DFT results

compound & symmetry & case & functional & remark & result \\
\hline
HfZrO4 & Pc & complex of gallium incorporated on the hafnium sublattice and hydrogen in an interstitial position (Ga_Hf–H_i), polar orthorhombic phase, Hf and Zr in alternate (001) planes, charge +1, spin 1/2, about C1 symmetry, nucleus: Hf with 7 O at 2.09 to 2.29 Å, 3.49 Å from the atom with the most spin & DD-PBE0 on HSE06 geometries & a lower, rearranged state exists; the isotropic part lacks core polarization & Hf-177 isotropic HFCC -11.6 MHz; ¹⁷⁷Hf dipolar HFC A_dip (A∥ = A_iso + 2A_dip) -0.33 MHz \\
parallel bilayer of H-WTe2 on SnS2 in AbC BcB stacking & - & stacking notation starts at the bottom, capitals mark anions, common in-plane lattice imposed on the layers & rev-vdW-DF2 & not checked against measurements; rough, as the gap is nearly or fully closed & potential step (top vacuum minus bottom vacuum) 378.6 mV; rigid-layer shear (C) mode frequency 18.7 1/cm; rigid-layer breathing mode frequency 29.8 1/cm \\
zinc blende Zn0.67Mg0.33O with In on 8.33% of the cation sites and compensating vacancies on 4.17% of the cation sites & - & stress-free, one quasi-random Zn26Mg16In4O48 cell & LDA & not checked against measurements & relative energy with respect to the wurtzite phase 45.1 meV per formula unit \\
clean Ir(111) & - & C atom (bonded to 3 H and N) of intact adsorbed MeNH2, adsorbed at an areal density of 0.98/nm² & r2SCAN ΔSCF on r2SCAN+rVV10 geometries & its lab check passed, but had no case like this & C 1s core-level binding energy (CLBE, Fermi-level reference, aligned to one measured peak) 285.58 eV \\
amorphous Ga2O3 (a-Ga2O3) & - & O atom (bonded to 3 Ga; to 4 Ga without the defect; 3.93 Å from the defect) at interstitial H (charge -1; as a hydroxyl; nearest metals Ga at 2.4 Å, Ga at 2.5 Å, Ga at 2.7 Å, Ga at 3.3 Å and Ga at 3.3 Å) & r²SCAN & such values missed their lab check; a learned potential made the glass; metals trap two of the electrons; includes a lasting rearrangement of the glass & C_Q(¹⁷O) 3.92 MHz; quadrupolar asymmetry parameter ηQ 0.20 \\
diamond-cubic Ge & Fd-3m & complex of carbon on a lattice site and indium on a lattice site (C_Ge–In_Ge), at the measured lattice, charge -1, C3v symmetry, local vibrational mode: the 2nd highest of 2, mainly a stretch of In-C & HSE & - & harmonic vibrational frequency (64-site supercell, single k-point) 528 1/cm \\
[Bi(C2H8N2)(OH)(H2O)4]2+ (solvent: water) & - & distorted pentagonal bipyramidal, singlet, ligand bound by 2 amine N; ligand, in any protonation state: ethylenediamine & ωB97M-V/SMD//B3LYP-D4 with no outer waters & - & lowest Wiberg bond order from Bi to the ligand's amine N 0.42; highest Wiberg bond order from Bi to the ligand's amine N 0.44; Wiberg bond order of the Bi–hydroxide bond 0.66; smallest Wiberg bond order among the Bi–OH2 bonds 0.09; max Wiberg BO for Bi–aqua bonds 0.17 \\
zinc-blende SiGe & - & complex of phosphorus incorporated on the germanium sublattice and a missing silicon atom (P_Ge–v_Si), chemically ordered alloy, total spin moment of 2 μ_B in the -1 charge state and 1 μ_B in the -2 charge state & HSE06 + one-dimensional multiphonon theory & the spin is unsure; from an extrapolated curve; such values missed their lab check badly, and real capture can be far faster & σn (direct multiphonon, 300 K, q = -1) 1.5e-16 cm²; σn (direct multiphonon, 150 K, q = -1) 5.5e-17 cm²; σn (direct multiphonon, 450 K, q = -1) 2.1e-16 cm²; direct multiphonon electron capture coefficient at 300 K for the defect in charge state -1 3e-09 cm³/s; thermal activation energy of σn near 300 K, electron capture at q = -1 0.03 eV \\
amorphous In-Ga oxide (In:Ga = 3:1) & - & In atom (bonded to 5 O; to 6 O without the defect; 2.68 Å from the defect) at an O vacancy (charge 0; the missing O was bonded to 3 In and 1 Ga; nearest metals Ga at 1.6 Å, In at 2.0 Å, In at 2.3 Å, In at 2.7 Å and Ga at 3.4 Å) & r²SCAN & such values missed their lab check, which had only other elements; a learned potential made the glass; it may ionize in a larger cell & ¹¹⁵In quadrupole coupling C_Q (eQV_zz/h) -193 MHz; quadrupolar asymmetry parameter ηQ 0.56 \\
reaction Ru(Me-amd)2(CO)2* + H* → Ru(Me-amd)(CO)2* + HMe-amd* on Al/Ru-terminated RuAl(110) & - & HMe-amd: N,N'-dimethylacetamidine, Me-amd: N,N'-dimethylacetamidinate & r2SCAN+rVV10//rev-vdW-DF2 & this method puts whole depositions too far uphill; the slab's lower magnetic state isn't used & energy of reaction with all species adsorbed separately -0.21 eV \\
anatase (TiO2) & - & nickel incorporated on the titanium sublattice (Ni_Ti), q = -2, S = 1, ~D2d & HSE & - & combined contribution of all nickel atoms to the net spin magnetisation 1.74 electrons; combined contribution of all oxygen atoms to the net spin magnetisation 0.20 electrons; combined contribution of all titanium atoms to the net spin magnetisation 0.06 electrons \\
silicon-rich amorphous SiN:H network in which H makes up 13% of the atoms (Si52N56H16 cell) & - & reaction Si-H + HCl → Si-Cl + H2 of one molecule with one Si-H bond, at one 1.5 Å bond picked for a low transition state and for a low product, with the attacked Si bonded to 1 H, 2 N and 1 Si, and the leaving H to 1 Si & r2SCAN on r2SCAN+rVV10 geometries & barely checked against measurements; the glass is a bond-switching model; probably about 0.2 eV too low, to judge by coupled cluster on molecules & E(TS) − E(free molecule) − E(empty glass) 0.49 eV; transition-state energy above the molecule's lowest state beside the bond 0.57 eV \\